Simulation summary

crystal & symmetry & case & functional & remark & result & experiment \\
\hline
hafnium niobium vanadium nitride Hf$_2$NbVN$_4$ & Cm & (010)-oriented surface, thickness t = 7.8 Å & r²SCAN & - & work function 3.55 eV & - \\
intermetallic SrPtGa & P$\bar{6}$m2 & (11$\bar{2}$0)-oriented surface, thickness t = 10.8 Å & GGA-PBEsol & - & work function 3.39 eV & - \\
TiHf$_2$SiC$_4$ & P3m1 & - & HSE06 & - & theoretical widest gap near the Fermi level 1.573 eV; theoretical gap between filled and empty levels 1.573 eV & - \\
intermetallic Pt$_5$Cu & P4/mmm & neutral vacancy on the Cu sublattice (V$_{Cu}$), 24-atom simulation cell & r²SCAN & - & mean outward shift of the defect site's first shell of neighbours -0.028 Å; largest shift of a host atom 0.043 Å & - \\
epsilon-molybdenum trioxide & - & Ge at the Mo position (Ge$_{Mo}$), 1 out of 8 & LDA & doubtful: it includes the strain energy of another functional's geometry & substitution energy 6.31 eV & - \\
stannite-type copper zinc silicon sulfide & - & Sb at the S position (Sb$_{S}$), 1 out of 16 & GGA-PBEsol & doubtful & net spin moment of the cell 0.326 μB; largest spin moment on one atom 0.048 μB & - \\
nickel ruthenium silicide Ni$_7$RuSi$_{12}$ & C222 & - & r²SCAN & - & density 5.534 g/cm³; mean distance to the nearest neighbour 2.293 Å; lattice constant a 7.762 Å; lattice constant b 7.844 Å; lattice constant c 8.368 Å; mean distance from Ru to its 6 nearest neighbours 2.413 Å & - \\
tin sesquisulfide & - & neutral vacancy on the S sublattice (V$_{S}$) (4-fold site) in a sheet, 30-atom simulation cell & r²SCAN & - & ionization potential 5.46 eV & - \\
lithium metatitanate & C2/c & (010)-oriented surface, thickness t = 4.3 Å & r²SCAN & - & mean distance to the nearest neighbour 1.901 Å; distance between the film's outermost nuclei 3.632 Å; shortest distance between two atoms 1.768 Å & - \\
high-pressure clinoenstatite (magnesium metasilicate) & - & In at the Mg position (In$_{Mg}$) (site 1 of 2), 1 out of 12 & r²SCAN-L & - & theoretical widest gap near the Fermi level 3.744 eV; theoretical gap between filled and empty levels 0.223 eV & undoped MgSiO3 (enstatite, Pbca): band gap = 8.8 eV (300 K, normal-incidence specular reflectance) \\
intermetallic K$_8$Na$_3$Tl$_{13}$ & R$\bar{3}$m & neutral Na-on-Tl antisite (Na$_{Tl}$) (next to 5 K, 1 Na and 6 Tl), 24-site supercell, all Δμ = 0 relative to the elemental phases & r²SCAN & - & defect formation energy 0.70 eV & - \\
U$_2$SbN$_2$ & P$\bar{3}$m1 & (11$\bar{2}$0)-oriented surface, thickness t = 3.8 Å & LDA & - & work function 3.63 eV & - \\
intermetallic BaIr & P6$_3$/mmc & - & r²SCAN+SOC & - & density of states within about 0.4 eV of the Fermi level 1.134 states/eV per atom & - \\
Y$_6$As$_2$PS$_3$ & P$\bar{1}$ & Se at the S position (Se$_{S}$) (site 2 of 2), 1 out of 9 & r²SCAN & - & substitution energy 0.48 eV & - \\
lanthanum platinum germanide LaPtGe$_2$ & Cmcm & - & HSE06 & doubtful: it includes the strain energy of another functional's geometry & energy of formation -1.07 eV per atom & - \\
intermetallic MnSn & P6/mmm & (10$\bar{1}$1)-oriented surface, thickness t = 4.2 Å & GGA-PBEsol & - & net moment 1.51 μB per atom & - \\
FePt4 & I4/m & - & HSE06 & - & net moment 1.06 μB per atom & - \\
La$_4$Si$_2$Sb & I$\bar{4}$2d & - & r²SCAN & - & density of states within about 0.4 eV of the Fermi level 0.697 states/eV per atom & - \\
Rh2Ir5Pt & C222 & - & r²SCAN & - & density 19.93 g/cm³; mean distance to the nearest neighbour 2.695 Å; lattice constant a 5.432 Å; lattice constant b 7.688 Å; lattice constant c 5.436 Å; mean distance from Pt to its 12 nearest neighbours 2.724 Å & - \\
Sn$_8$Ge$_7$Si & P1 & As at the Sn position (As$_{Sn}$) (site 3 of 8), 1 out of 16 & r²SCAN & - & lattice constant a 4.310 Å; lattice constant b 7.465 Å; lattice constant c 14.79 Å; mean distance from the doped site to its 4 nearest neighbours 2.599 Å; change in volume per atom -0.825 % & - \\
Bi$_2$SSeI$_2$ & Pm & two-dimensional structure, 2L & HSEsol & doubtful & electron affinity 4.47 eV & - \\
beta1-trinickel silicide & - & (311)-oriented surface, thickness t = 7.3 Å & SCAN+rVV10 & - & work function 4.79 eV & - \\
InMnF3 & Ama2 & (010) surface, 13.5 Å film & HSE06 & not the ground state & ionization potential 5.72 eV & - \\
yttrium platinum telluride Y$_2$PtTe & R3m & (11$\bar{2}$0)-oriented surface, thickness t = 12.4 Å & HSE06 & doubtful: it includes the strain energy of another functional's geometry & surface energy 0.99 J/m² & - \\
intermetallic Ag$_7$Al & Fm$\bar{3}$m & Ge at the Al position (Ge$_{Al}$), 1 out of 4 & PET-MAD-S 1.6 (machine-learned potential) & - & substitution energy 0.59 eV & - \\
Mg2CdHgTe4 & I-4 & - & WC & - & theoretical widest gap near the Fermi level 1.060 eV; theoretical gap between filled and empty levels 1.060 eV & - \\
intermetallic SrMgLaIn & P4mm & (110)-oriented surface, thickness t = 8.4 Å & GGA-PBEsol & - & surface energy 0.67 J/m² & - \\
ScTi2N2 & Immm & (010) surface, 6.2 Å film & GGA-PBEsol & - & work function 3.19 eV & - \\
rubidium silver gold selenide RbAg$_2$AuSe$_2$ & C2/m & - & MS2 & doubtful: it includes the strain energy of another functional's geometry & energy of mixing from RbAg3Se2 and RbAu3Se2 in the P-3m1 structure -16.03 meV/atom & - \\
Hf4ZrSe6Te4 & P3m1 & Sb substituting for Te (site 2 of 4), 1 in 12 & SCAN+rVV10 & - & density of states within about 0.4 eV of the Fermi level 0.204 states/eV per atom & - \\
intermetallic ScV$_2$ & I4/mmm & - & LDA & doubtful: it includes the strain energy of another functional's geometry & energy of formation 0.15 eV per atom & - \\
intermetallic Y$_2$Pd$_5$Ag & I4/mmm & Cu at the Ag position (Cu$_{Ag}$), 1 out of 4 & rev-vdW-DF2 & doubtful & density of states within about 0.4 eV of the Fermi level 0.185 states/eV per atom & - \\